First-principles data

amorphous InGaZnO4 of low density (5.24 g/cm³), O atom (bonded to 1 In, 1 Ga and 1 Zn; to 1 In, 1 Ga and 2 Zn without the defect; 3.31 Å from the defect) at interstitial H (charge +1; as a hydroxyl; nearest metals In at 2.4 Å, In at 2.6 Å, Ga at 2.9 Å, Ga at 3.0 Å and Zn at 3.2 Å) by HSE06 on r²SCAN geometries (remark: such values missed their lab check; a learned potential made the glass) → ¹⁷O NMR quadrupolar coupling parameter C_Q 4.01 MHz